Simulation summary

[LDA] NbW3Se8 [Pmm2]: DOS within ~0.4 eV of E_F = 0.258 states/eV per atom
[LDA] TaMoS2Se2 [Cm], isolated sheet, 1L: DOS within ~0.2 eV of E_F = 0.555 states/eV per atom
[r2SCAN] ScYN2 [P4/mmm], (110) surface, 11.7 Å film: VBM depth below vacuum = 3.3 eV
[PET-MAD-S 1.6 (machine-learned potential)] Na2Au3 [Immm], (100)-oriented surface, 7.1 Å thin film: surface energy σ = 0.7 J/m²
[PBEsol] HfZr2TiO8 [I-4]: lattice constant a = 5.014 Å, lattice parameter c = 10.36 Å
[PBEsol] WTiC2 [R-3m]: DOS within ~0.2 eV of E_F = 0.319 states/eV per atom, mean carrier speed at the Fermi energy = 5.865 10⁵ m/s
[r2SCAN] Ag11CuSn4 [Fmm2]: DOS within ~0.4 eV of E_F = 0.266 states/eV per atom
[PBE] ordered Zn0.75Cd0.25S0.5Se0.5 [Pm]: ρ_calc = 4.724 g/cc, average nearest-neighbor distance ⟨d_NN⟩ = 2.433 Å, lattice constant a = 6.997 Å, unit-cell parameter b = 4.022 Å, lattice parameter c = 7.029 Å, conventional unit cell angle β = 109.5 °